{"formula": "tetragonal LiAgClBr", "sg": "P4/mmm", "xc": "PBE+D3", "elastic tensor component C13 [GPa]": 27.58, "elastic tensor component C33 [GPa]": 62.89, "elastic tensor component C44 [GPa]": 11.23}
{"formula": "tetragonal P2O2Te", "sg": "I4/mmm", "xc": "MACE-MPA-0 (machine-learned potential)", "formation energy from the elements [eV per atom]": -0.22}